[GGA-PBEsol] orthorhombic NiCu11Sn4 [Pmm2], neutral Sn(Cu) (site 1 of 6), 32-atom cell, from the pure elements (remark: doubtful): formation energy = 1.35 eV
[WC] rhombohedral Sc6MnZnN2 [R32] (remark: doubtful: it includes the strain energy of another functional's geometry): energy of mixing from Sc3ZnN and Sc3MnN in the R-3c structure = 12.15 meV/atom
[r²SCAN] orthorhombic WNiAl (0 1 0) surface [Cmmm], 14.7 Å film: work function = 4.43 eV
[HISS] Pb3CdSSe3 [Cm], (010) surface, 8.4 Å film: ionization energy = 5.41 eV